DFT results

With ωB97M-V/SMD//B3LYP-D4 with no outer waters, we obtain for aqueous-phase [Pt(NO$_{3}$)(H$_{2}$O)$_{3}$]+ (square planar, singlet, ligand bound by 1 O; ligand, in any protonation state: nitrate) a Pt–O(ligand) WBI of 0.41, a lowest Pt–OH2 Wiberg bond index of 0.36 and a maximum Pt–OH₂ Wiberg bond index of 0.39.